Calculated properties

rMS-RPBEl gives Hf6SnBi2 in P-62m (P-62m site ordering, fraction of unlike pairs = 50%) an electronic density of states near the Fermi level (within about 0.4 eV) of 0.583 states/eV per atom.